First-principles data

compound, symmetry, system, method, remark, result
NbSi2, P6_222, Mn in an interstitial position (Mn_i), PBEsol on r2SCAN geometries, not checked against measurements, solution energy of Mn relative to bulk Mn 1.88 eV
V2N, P-31m, "Y on V's site, rich limits set by the pure elements or spontaneous vacancies, ignoring other compounds", PBEsol on r2SCAN geometries, not checked against measurements, heat of solution of bulk yttrium at the V-rich limit 2.28 eV; heat of solution of bulk yttrium at the N-rich limit 0.60 eV
NiSi2, Fm-3m, "Fe-on-Ni substitution (Fe_Ni), rich limits set by the pure elements or spontaneous vacancies, ignoring other compounds", PBEsol on r2SCAN geometries, not checked against measurements, heat of solution of bulk iron at the Ni-rich limit -0.83 eV; heat of solution of bulk iron at the Si-rich limit -2.18 eV
IrSi, Pnma, Zn-on-Si substitution (Zn_Si), r²SCAN, not checked against measurements, solution energy of Zn relative to bulk Zn and bulk Si 1.64 eV
Ta5N6, P63/mcm, Pd on N's site, RPBE on r2SCAN geometries, not checked against measurements, solution energy of Pd relative to bulk Pd and N2 3.20 eV
Ni3Si, Pm-3m, Au-on-Si substitution (Au_Si), optB86b-vdW on r2SCAN geometries, not checked against measurements, solution energy of Au relative to bulk Au and bulk Si 2.94 eV
TiC, Fm-3m, Ta in an interstitial position (Ta_i), RPBE on r2SCAN geometries, not checked against measurements; it pushes an atom of Ti off its site, solution energy of Ta relative to bulk Ta 7.29 eV
Ta2AlC, P6_3/mmc, Ag-on-C substitution (Ag_C), PBEsol on r2SCAN geometries, not checked against measurements, solution energy of Ag relative to bulk Ag and diamond 8.57 eV
ZnSnO3 in non-crystalline form, -, "one Ne atom, at one cell's lowest site, centred 2.29 Å from the nearest atom of the undisturbed glass, closest contact Ne to O 2.41 Å", rev-vdW-DF2 on r2SCAN+rVV10 geometries, not checked against measurements; a learned potential made the glass, "insertion energy (from the gas phase, negative when bound) 0.70 eV"
Na2Si2O5 in non-crystalline form, -, "one N2 molecule, at one cell's lowest site, centred 1.07 Å from the nearest atom of the undisturbed glass, closest contact N to Na 2.51 Å", r2SCAN on r2SCAN+rVV10 geometries, not checked against measurements; a learned potential made the glass; bonds of the glass change, "insertion energy (from the gas phase, negative when bound) 0.44 eV"
interstitial Al in amorphous Ru37Ta37N26, -, "relaxed from the largest voids, mean over sites", r²SCAN, not checked against measurements; a learned potential made the glass, solution energy referenced to bulk Al 0.04 eV
VSi2, P6222, "F trapped at a vacancy of Si, F next to 2 V and 4 Si, including the vacancy's formation, F taken from F2 gas, removed Si referred to the pure element", PBEsol on rescaled r2SCAN geometries, not checked against measurements, energy of solution ΔE_sol (ZPE not included) 0.90 eV; dissolution energy with r2SCAN zero-point correction 0.92 eV
interstitial Sn in amorphous Ti35Al15N50, -, "relaxed from the largest voids, mean over sites", RPBE on r2SCAN geometries, not checked against measurements; a learned potential made the glass, solution energy referenced to bulk Sn 1.88 eV
Ti2AlC, P6_3/mmc, "P in an interstitial position (P_i), most stable site, P next to 3 Al and 6 Ti, P taken from P2 gas", r²SCAN, not checked against measurements, energy of solution ΔE_sol (ZPE not included) -1.42 eV; E_sol (with ZPE) -1.40 eV
interstitial Co in amorphous Y2O3, -, "charge -1, Fermi level at mid-gap, mean over cells' lowest sites", PBEsol on r2SCAN geometries, not checked against measurements; a learned potential made the glass; charge or spin leaves the guest in some cells; an electronic state is unsure; the glass settled further in some cells, solution energy referenced to bulk Co 3.71 eV; solution energy relative to an isolated Co atom -2.11 eV
Mo2C, Pbcn, Si in an interstitial position (Si_i), RPBE on r2SCAN geometries, not checked against measurements, solution energy of Si relative to bulk Si 3.55 eV
interstitial La in amorphous Ni55W45, -, "relaxed from the largest voids, mean over sites", r²SCAN, not checked against measurements; a learned potential made the glass, "solution energy referenced to bulk La 2.14 eV; insertion energy at the transition state of the easiest hop, with respect to bulk La 4.56 eV"
interstitial Ru in amorphous WO3, -, "charge +4, Fermi level at mid-gap, mean over cells' lowest sites", HSE06 on r2SCAN geometries, not checked against measurements; a learned potential made the glass; the glass settled further in some cells, solution energy relative to an isolated Ru atom -7.97 eV
TiSi2O6 in non-crystalline form, -, "one Cl2 molecule, at one cell's lowest site, centred 3.08 Å from the nearest atom of the undisturbed glass, closest contact Cl to Ti 2.97 Å", r2SCAN on r2SCAN+rVV10 geometries, "not checked against measurements; a learned potential made the glass; for the intact gas, which may also react with the glass", "insertion energy (from the gas phase, negative when bound) -0.28 eV"
Nb4N3, I4/mmm, "Ag-on-Nb substitution (Ag_Nb), the lowest of the inequivalent sites", PBEsol on r2SCAN geometries, not checked against measurements, solution energy of Ag relative to bulk Ag and bulk Nb 3.64 eV
one additional Co atom in normal-density a-SiO2 (bond-switching model), -, "charge +2, Fermi level at mid-gap, mean over cells' lowest sites", HSE06 on r2SCAN geometries, not checked against measurements; the glass is a bond-switching model, solution energy relative to an isolated Co atom -0.98 eV
Ta4N5, I4/m, "W on Ta's site, rich limits set by the pure elements or spontaneous vacancies, ignoring other compounds", r²SCAN, not checked against measurements, heat of solution of bulk tungsten at the Ta-rich limit 2.21 eV; heat of solution of bulk tungsten at the N-rich limit 0.25 eV
Ni2Si, Pnma, Be in an interstitial position (Be_i), optB86b-vdW on r2SCAN geometries, not checked against measurements, solution energy of Be relative to bulk Be 2.05 eV
one excess Zr atom in hydrogenated a-SiN at 20 at.% H, -, "charge +3, Fermi level at mid-gap, mean over cells' lowest sites", PBEsol on r2SCAN geometries, not checked against measurements; the glass is a bond-switching model, solution energy referenced to bulk Zr 2.25 eV; solution energy relative to an isolated Zr atom -4.54 eV